First-principles data

At the LAK on r2SCAN geometries level, an O atom (bonded to 2 In and 2 Zn at 2.01 to 2.18 Å) in amorphous indium-zinc oxide (1:1 In:Zn) (defect-free, melt-quenched sample 3) (remark: such values missed their lab check; a learned potential made the glass) shows a ¹⁷O NMR quadrupolar coupling parameter C_Q of 2.61 MHz.